DFT results

formula & symmetry & case & theory & remark & result \\
\hline
IrSi & Pnma, No. 62 & dissolved V, rich limits set by the pure elements or spontaneous vacancies, ignoring other compounds & r2SCAN & not checked against measurements & activation energy for interstitial diffusion at equilibrium under Ir-rich conditions, referenced to the most stable site 3.36 eV; activation energy for interstitial diffusion at equilibrium under Si-rich conditions, referenced to the most stable site 4.04 eV \\
HfB$_{2}$ & P6/mmm, No. 191 & dissolved Zn, rich limits set by the pure elements or spontaneous vacancies, ignoring other compounds & optB86b-vdW on r2SCAN geometries & not checked against measurements; may not be converged with the cell's size; this route is in doubt & activation energy for interstitial diffusion at equilibrium under Hf-rich conditions, referenced to the most stable site 10.16 eV; activation energy for interstitial diffusion at equilibrium under B-rich conditions, referenced to the most stable site 10.26 eV \\
TiC & Fm$\bar{3}$m, No. 225 & dissolved Ir, rich limits set by the pure elements or spontaneous vacancies, ignoring other compounds & optB86b-vdW on r2SCAN geometries & not checked against measurements & activation energy for interstitial diffusion at equilibrium under Ti-rich conditions, referenced to the most stable site 6.64 eV; activation energy for interstitial diffusion at equilibrium under C-rich conditions, referenced to the most stable site 7.50 eV \\
WN & Pm$\bar{3}$m, No. 221 & dissolved Sb, rich limits set by the pure elements or spontaneous vacancies, ignoring other compounds & optB86b-vdW on r2SCAN geometries & not checked against measurements & activation energy for interstitial diffusion at equilibrium under W-rich conditions, referenced to the most stable site 4.91 eV; activation energy for interstitial diffusion at equilibrium under N-rich conditions, referenced to the most stable site 5.99 eV \\
W$_{2}$C & P$\bar{3}$1m, No. 162 & dissolved Ir, rich limits set by the pure elements or spontaneous vacancies, ignoring other compounds & optB86b-vdW on r2SCAN geometries & not checked against measurements & activation energy for interstitial diffusion at equilibrium under W-rich conditions, referenced to the most stable site 4.78 eV; activation energy for interstitial diffusion at equilibrium under C-rich conditions, referenced to the most stable site 4.85 eV \\
Mo$_{3}$Si & Pm$\bar{3}$n, No. 223 & dissolved W, rich limits set by the pure elements or spontaneous vacancies, ignoring other compounds & PBEsol on r2SCAN geometries & not checked against measurements & activation energy for interstitial diffusion at equilibrium under Mo-rich conditions, referenced to the most stable site 8.89 eV; activation energy for interstitial diffusion at equilibrium under Si-rich conditions, referenced to the most stable site 9.39 eV \\
Nb & Im-3m & dissolved Pd & RPBE on r2SCAN geometries & the same calculation in r2SCAN missed its lab check & equilibrium activation enthalpy of interstitial diffusion, with its most stable site as the zero of energy 3.49 eV \\
TiSi$_{2}$ & Cmcm, No. 63 & dissolved Nb, rich limits set by the pure elements or spontaneous vacancies, ignoring other compounds & optB86b-vdW on r2SCAN geometries & not checked against measurements & activation energy for interstitial diffusion at equilibrium under Ti-rich conditions, referenced to the most stable site 6.03 eV; activation energy for interstitial diffusion at equilibrium under Si-rich conditions, referenced to the most stable site 7.47 eV \\
Zr & P6$_{3}$/mmc, No. 194 & dissolved Mn & RPBE on r2SCAN geometries & the same calculation in r2SCAN missed its lab check & equilibrium activation enthalpy of interstitial diffusion, with its most stable site as the zero of energy 1.11 eV \\
RuSi & Pm$\bar{3}$m, No. 221 & dissolved Ge, rich limits set by the pure elements or spontaneous vacancies, ignoring other compounds & RPBE on r2SCAN geometries & not checked against measurements & activation energy for interstitial diffusion at equilibrium under Ru-rich conditions, referenced to the most stable site 7.30 eV; activation energy for interstitial diffusion at equilibrium under Si-rich conditions, referenced to the most stable site 6.83 eV \\
Ti2N & P42/mnm & dissolved Nb, rich limits set by the pure elements or spontaneous vacancies, ignoring other compounds & r2SCAN & not checked against measurements & activation energy for interstitial diffusion at equilibrium under Ti-rich conditions, referenced to the most stable site 6.05 eV; activation energy for interstitial diffusion at equilibrium under N-rich conditions, referenced to the most stable site 8.26 eV \\
TaN & P$\bar{6}$2m, No. 189 & dissolved Mn, rich limits set by the pure elements or spontaneous vacancies, ignoring other compounds & PBEsol on r2SCAN geometries & not checked against measurements; may not be converged with the cell's size; this route is in doubt & activation energy for interstitial diffusion at equilibrium under Ta-rich conditions, referenced to the most stable site 5.90 eV; activation energy for interstitial diffusion at equilibrium under N-rich conditions, referenced to the most stable site 8.59 eV \\
MoN & Pnma, No. 62 & dissolved Cr, rich limits set by the pure elements or spontaneous vacancies, ignoring other compounds & PBEsol on r2SCAN geometries & not checked against measurements; the perfect host can distort, which makes this less sure; this route is in doubt & activation energy for interstitial diffusion at equilibrium under Mo-rich conditions, referenced to the most stable site 7.98 eV; activation energy for interstitial diffusion at equilibrium under N-rich conditions, referenced to the most stable site 9.05 eV \\
HfN & Fm$\bar{3}$m, No. 225 & dissolved Pd, rich limits set by the pure elements or spontaneous vacancies, ignoring other compounds & RPBE on r2SCAN geometries & not checked against measurements & activation energy for interstitial diffusion at equilibrium under Hf-rich conditions, referenced to the most stable site 6.35 eV; activation energy for interstitial diffusion at equilibrium under N-rich conditions, referenced to the most stable site 7.12 eV \\
Ta$_{2}$N & P$\bar{3}$1m, No. 162 & dissolved In, rich limits set by the pure elements or spontaneous vacancies, ignoring other compounds & optB86b-vdW on r2SCAN geometries & not checked against measurements & activation energy for interstitial diffusion at equilibrium under Ta-rich conditions, referenced to the most stable site 7.00 eV; activation energy for interstitial diffusion at equilibrium under N-rich conditions, referenced to the most stable site 8.55 eV \\
NiSi$_{2}$ & Fm$\bar{3}$m, No. 225 & dissolved Re, rich limits set by the pure elements or spontaneous vacancies, ignoring other compounds & PBEsol on r2SCAN geometries & not checked against measurements & activation energy for interstitial diffusion at equilibrium under Ni-rich conditions, referenced to the most stable site 4.94 eV; activation energy for interstitial diffusion at equilibrium under Si-rich conditions, referenced to the most stable site 6.30 eV \\
TaSi$_{2}$ & P6$_{2}$22, No. 180 & dissolved Pd, rich limits set by the pure elements or spontaneous vacancies, ignoring other compounds & PBEsol on r2SCAN geometries & not checked against measurements & activation energy for interstitial diffusion at equilibrium under Ta-rich conditions, referenced to the most stable site 4.55 eV; activation energy for interstitial diffusion at equilibrium under Si-rich conditions, referenced to the most stable site 4.38 eV \\
HfC & Fm$\bar{3}$m, No. 225 & dissolved Li, rich limits set by the pure elements or spontaneous vacancies, ignoring other compounds & RPBE on r2SCAN geometries & not checked against measurements & activation energy for interstitial diffusion at equilibrium under Hf-rich conditions, referenced to the most stable site 1.50 eV; activation energy for interstitial diffusion at equilibrium under C-rich conditions, referenced to the most stable site 1.50 eV \\
ZrC & Fm$\bar{3}$m, No. 225 & dissolved Pt, rich limits set by the pure elements or spontaneous vacancies, ignoring other compounds & r2SCAN & not checked against measurements & activation energy for interstitial diffusion at equilibrium under Zr-rich conditions, referenced to the most stable site 6.20 eV; activation energy for interstitial diffusion at equilibrium under C-rich conditions, referenced to the most stable site 5.27 eV \\
Ta$_{2}$C & P$\bar{3}$m1, No. 164 & dissolved V, rich limits set by the pure elements or spontaneous vacancies, ignoring other compounds & r2SCAN & not checked against measurements & activation energy for interstitial diffusion at equilibrium under Ta-rich conditions, referenced to the most stable site 8.06 eV; activation energy for interstitial diffusion at equilibrium under C-rich conditions, referenced to the most stable site 9.15 eV \\
RhSi & Pnma, No. 62 & dissolved Sn, rich limits set by the pure elements or spontaneous vacancies, ignoring other compounds & RPBE on r2SCAN geometries & not checked against measurements & activation energy for interstitial diffusion at equilibrium under Rh-rich conditions, referenced to the most stable site 5.60 eV; activation energy for interstitial diffusion at equilibrium under Si-rich conditions, referenced to the most stable site 4.02 eV \\
Ni2Si & Pnma & dissolved Ta, rich limits set by the pure elements or spontaneous vacancies, ignoring other compounds & optB86b-vdW on r2SCAN geometries & not checked against measurements; the whole cell distorts, so it may depend on the cell's size; this route is in doubt & activation energy for interstitial diffusion at equilibrium under Ni-rich conditions, referenced to the most stable site 5.28 eV; activation energy for interstitial diffusion at equilibrium under Si-rich conditions, referenced to the most stable site 4.93 eV \\
TiSi & Pnma, No. 62 & dissolved Mn, rich limits set by the pure elements or spontaneous vacancies, ignoring other compounds & r2SCAN & not checked against measurements & activation energy for interstitial diffusion at equilibrium under Ti-rich conditions, referenced to the most stable site 4.13 eV; activation energy for interstitial diffusion at equilibrium under Si-rich conditions, referenced to the most stable site 4.47 eV \\
MoP & P$\bar{6}$m2, No. 187 & dissolved Pt, rich limits set by the pure elements or spontaneous vacancies, ignoring other compounds & RPBE on r2SCAN geometries & not checked against measurements & activation energy for interstitial diffusion at equilibrium under Mo-rich conditions, referenced to the most stable site 5.53 eV; activation energy for interstitial diffusion at equilibrium under P-rich conditions, referenced to the most stable site 6.35 eV \\